DFT results

At the DFT (r2SCAN) level, KBaPdH$_3$ (potassium barium palladium hydride) in P6$_3$/mmc shows an effective mass of electrons of 0.73 mₑ.

According to DFT (r2SCAN), La8Rh5Ir in I-4 has a bulk modulus B$_0$ of 62 GPa.

At the r2SCAN+U level, CsSrUCl$_6$ (cesium strontium uranium chloride) in P$\bar{3}$1c shows an E$_{hull}$ of 40 meV per atom and a density of 3.11 g/cm^3.

At the r2SCAN+rVV10 level, CsAsP2Se7 in C2 shows an electron density-of-states effective mass of 0.59 mₑ, a N$_c$ at room temperature of 1.1e+19 per cm³, an energy offset of the second conduction band from the first of 0.60 eV, a hole mass of 1.7 mₑ, a hole DOS mass m$_{dh}$ of 3.7 mₑ and an effective density of states in the valence band at room temperature of 1.8e+20 per cm³.

At the DFT (r2SCAN) level, Pd3Al2 in I4/mmm shows a Pd 4d contribution to N(E$_F$) in states per eV per Pd atom of 0.20 and an Al 3p contribution to N(E$_F$) in states per eV per Al atom of 0.29.

At the r2SCAN+rVV10 level, SrCaIrSi in R3m shows a width of the hyperbolic frequency range of 0.14 eV and an avg. Im ε$_{inter}$ for λ from 800 to 2500 nm of 16.

At the r2SCAN+rVV10 shifted to the HSE06 gap level, CaCl$_4$Ge in C2 shows a refractive index at 589 nm nearly normal to the bc plane of 1.90, a refractive index n$_b$ at 589 nm of 1.95 and a 589 nm refractive index for polarization 8° off the c-axis of 2.00.

According to DFT (r2SCAN), Hf$_5$ZrZn$_6$ intermetallic in Immm has an intensity reflection coefficient at 450 nm of 56 %, an intensity reflection coefficient at 550 nm of 58 %, an intensity reflection coefficient at 633 nm of 55 % and an intensity reflection coefficient at 650 nm of 55 %.

At the hybrid DFT (HSE06) level, C$_{15}$H$_{17}$N$_3$O$_5$ in P2$_1$ shows a calculated direct gap E$_g$^dir of 5.37 eV and a calculated band gap with SOC of 5.37 eV.

At the r2SCAN+rVV10 level, CuAu-I AlAs$_2$In shows a mean Bader effective charge Q$_B$ of In of 0.83 e, a mean Bader effective charge Q$_B$ of Al of 2.07 e and a mean Bader effective charge Q$_B$ of As of -1.45 e.

At the DFT (r2SCAN) level, HfIn$_2$Li$_2$Pt$_2$Ti in P$\bar{4}$m2 shows an electric field gradient (EFG) V$_{zz}$ at lithium nuclei of 0.00 ×10²¹ V/m², an electric field gradient (EFG) V$_{zz}$ at hafnium nuclei of -1.70 ×10²¹ V/m², an EFG asymmetry (Hf) of 0.00, an absolute value of the nuclear quadrupole coupling constant of hafnium of 139 MHz, a max. NQR freq. (Hf) of 29.7 MHz and an electric field gradient (EFG) V$_{zz}$ at titanium nuclei of 0.44 ×10²¹ V/m².

At the r2SCAN+rVV10 level, Y$_2$Fe intermetallic in I4/mmm shows a Re ε$_r$ at 633 nm wavelength of -2.7 and an imaginary part of the dielectric constant at a wavelength of 633 nm of 16.

At the DFT (r2SCAN) level, CeZnSbO in P4/nmm shows a mean atomic volume of 21.0 Å³/atom.

At the DFT (r2SCAN) level, NaAg$_2$Be$_2$F$_7$ (sodium silver beryllium fluoride) in R32 shows an average QTAIM atomic volume of Na of 8.4 Å³, an average QTAIM atomic volume of Ag of 17.1 Å³, an average QTAIM atomic volume of Be of 1.3 Å³ and an average QTAIM atomic volume of F of 14.6 Å³.

At the DFT (r2SCAN) level, Ge$_2$Sr$_5$Te$_2$ in Cmce shows a bandgap (r2SCAN, SOC not included) of 1.08 eV.

According to r2SCAN+U, NaLi2Co(CO3)(PO4) in P21 has an electron density-of-states effective mass of 30 mₑ, a N$_c$ at room temperature of 4e+21 per cm³, an energy separation to the next conduction band of the same spin of 0.00 eV, a hole mass of 37 mₑ, a hole DOS mass m$_{dh}$ of 15 mₑ and an effective density of states in the valence band at room temperature of 1.5e+21 per cm³.